Simulation summary

1. W2YSi2C [P4/mmm]: r²SCAN bulk modulus 199 GPa
2. BePt4Pa2Si3 [P-4m2]: r²SCAN small-sphere absorption in water over the 400–700 nm range 18 μm²/μm³, small-sphere absorption in water over the 700–1350 nm range 4.4 μm²/μm³
3. Pb2HfTiO6 [I4mm]: r²SCAN ΔH_f -2.64 eV atom⁻¹
4. PtLa2Ca [R3m]: r²SCAN reflectivity at 450 nm 48 %, reflectivity at 550 nm 55 %, reflectivity at 633 nm 58 %, reflectivity at 650 nm 59 %